| Formula | Symmetry | Theory | Energy of formation [eV per atom] |
|---|---|---|---|
| Li2NbBiSe6 | R-3 | DFT-PBEsol | -0.50 |